Simulation summary

1. (101) surface of α-cristobalite SiO₂ with a single-silanol density of 4.9 nm⁻², Br atom (in Br2HHfO; bonded to Hf; one of 2 alike) of the adsorbed product of the step O-HfBr3* + H2O → O-HfBr2(OH)* + HBr (earlier: HfBr4 binds at O-H and loses Br as HBr), coverage 0.61 per nm²: r2SCAN+rVV10 (remark: the product may have lower forms) length of the Br–Hf bond 2.49 Å, Δz above the uppermost heavy atom of the adsorbate-free surface 2.9 Å